CsCl-type TiTc | DFT (r2SCAN) | one-dimensional r.m.s. amplitude of vibration of titanium atoms at 298 K 0.068 Å | one-dimensional r.m.s. amplitude of vibration of technetium atoms at 298 K 0.062 Å
Mn<sub>4</sub>Al<sub>13</sub>Si<sub>4</sub> (F-43m, No. 216) | DFT (r2SCAN) | one-dimensional r.m.s. amplitude of vibration of manganese atoms at 298 K 0.064 Å | one-dimensional r.m.s. amplitude of vibration of aluminum atoms at 298 K 0.087 Å | one-dimensional r.m.s. amplitude of vibration of silicon atoms at 298 K 0.073 Å
Bi<sub>4</sub>SnTe<sub>7</sub> (P-3m1, No. 164) | r2SCAN+rVV10 | one-dimensional r.m.s. amplitude of vibration of bismuth atoms at 298 K 0.119 Å | one-dimensional r.m.s. amplitude of vibration of tin atoms at 298 K 0.120 Å | one-dimensional r.m.s. amplitude of vibration of tellurium atoms at 298 K 0.106 Å
C<sub>4</sub>H<sub>4</sub>BrCsN<sub>2</sub>O<sub>3</sub> (P2<sub>1</sub>/c, No. 14) | r2SCAN+rVV10 | one-dimensional r.m.s. amplitude of vibration of cesium atoms at 298 K 0.160 Å | one-dimensional r.m.s. amplitude of vibration of carbon atoms at 298 K 0.153 Å | one-dimensional r.m.s. amplitude of vibration of oxygen atoms at 298 K 0.182 Å | one-dimensional r.m.s. amplitude of vibration of nitrogen atoms at 298 K 0.159 Å | one-dimensional r.m.s. amplitude of vibration of hydrogen atoms at 298 K 0.213 Å | one-dimensional r.m.s. amplitude of vibration of bromine atoms at 298 K 0.167 Å
SrMgNiH4 (P213) | DFT (r2SCAN) | one-dimensional r.m.s. amplitude of vibration of strontium atoms at 298 K 0.109 Å | one-dimensional r.m.s. amplitude of vibration of magnesium atoms at 298 K 0.095 Å | one-dimensional r.m.s. amplitude of vibration of nickel atoms at 298 K 0.088 Å | one-dimensional r.m.s. amplitude of vibration of hydrogen atoms at 298 K 0.170 Å
Tl<sub>2</sub>SeO<sub>4</sub> (Pnma, No. 62) | DFT (r2SCAN) | one-dimensional r.m.s. amplitude of vibration of thallium atoms at 298 K 0.204 Å | one-dimensional r.m.s. amplitude of vibration of selenium atoms at 298 K 0.157 Å | one-dimensional r.m.s. amplitude of vibration of oxygen atoms at 298 K 0.246 Å
L12 ScRh<sub>3</sub> | DFT (r2SCAN) | one-dimensional r.m.s. amplitude of vibration of scandium atoms at 298 K 0.078 Å | one-dimensional r.m.s. amplitude of vibration of rhodium atoms at 298 K 0.068 Å
Ti<sub>4</sub>P<sub>3</sub> (I-43d, No. 220) | DFT (r2SCAN) | one-dimensional r.m.s. amplitude of vibration of titanium atoms at 298 K 0.072 Å | one-dimensional r.m.s. amplitude of vibration of phosphorus atoms at 298 K 0.069 Å
Ag2S (P21212) | r2SCAN+rVV10 | one-dimensional r.m.s. amplitude of vibration of silver atoms at 298 K 0.150 Å | one-dimensional r.m.s. amplitude of vibration of sulfur atoms at 298 K 0.126 Å
KLuP<sub>2</sub>O<sub>7</sub> (P2<sub>1</sub>/c, No. 14) | DFT (r2SCAN) | one-dimensional r.m.s. amplitude of vibration of potassium atoms at 298 K 0.176 Å | one-dimensional r.m.s. amplitude of vibration of lutetium atoms at 298 K 0.084 Å | one-dimensional r.m.s. amplitude of vibration of phosphorus atoms at 298 K 0.091 Å | one-dimensional r.m.s. amplitude of vibration of oxygen atoms at 298 K 0.127 Å
LiAlSe2 (Pna21) | DFT (r2SCAN) | one-dimensional r.m.s. amplitude of vibration of lithium atoms at 298 K 0.152 Å | one-dimensional r.m.s. amplitude of vibration of aluminum atoms at 298 K 0.105 Å | one-dimensional r.m.s. amplitude of vibration of selenium atoms at 298 K 0.112 Å
Na<sub>3</sub>Li<sub>3</sub>Cr<sub>2</sub>F<sub>12</sub> garnet | r2SCAN+U | one-dimensional r.m.s. amplitude of vibration of sodium atoms at 298 K 0.126 Å | one-dimensional r.m.s. amplitude of vibration of lithium atoms at 298 K 0.115 Å | one-dimensional r.m.s. amplitude of vibration of chromium atoms at 298 K 0.085 Å | one-dimensional r.m.s. amplitude of vibration of fluorine atoms at 298 K 0.115 Å
YCuAl (P-62m, No. 189) | DFT (r2SCAN) | one-dimensional r.m.s. amplitude of vibration of yttrium atoms at 298 K 0.082 Å | one-dimensional r.m.s. amplitude of vibration of copper atoms at 298 K 0.092 Å | one-dimensional r.m.s. amplitude of vibration of aluminum atoms at 298 K 0.086 Å
AgSiBO<sub>4</sub> (I-4, No. 82) | DFT (r2SCAN) | one-dimensional r.m.s. amplitude of vibration of silver atoms at 298 K 0.098 Å | one-dimensional r.m.s. amplitude of vibration of silicon atoms at 298 K 0.062 Å | one-dimensional r.m.s. amplitude of vibration of boron atoms at 298 K 0.071 Å | one-dimensional r.m.s. amplitude of vibration of oxygen atoms at 298 K 0.085 Å
YMgAlS<sub>4</sub> (Imma, No. 74) | DFT (r2SCAN) | one-dimensional r.m.s. amplitude of vibration of yttrium atoms at 298 K 0.092 Å | one-dimensional r.m.s. amplitude of vibration of magnesium atoms at 298 K 0.109 Å | one-dimensional r.m.s. amplitude of vibration of aluminum atoms at 298 K 0.086 Å | one-dimensional r.m.s. amplitude of vibration of sulfur atoms at 298 K 0.091 Å
MgAl<sub>2</sub>TeS<sub>6</sub> (C2/c, No. 15) | DFT (r2SCAN) | one-dimensional r.m.s. amplitude of vibration of magnesium atoms at 298 K 0.114 Å | one-dimensional r.m.s. amplitude of vibration of aluminum atoms at 298 K 0.097 Å | one-dimensional r.m.s. amplitude of vibration of tellurium atoms at 298 K 0.100 Å | one-dimensional r.m.s. amplitude of vibration of sulfur atoms at 298 K 0.107 Å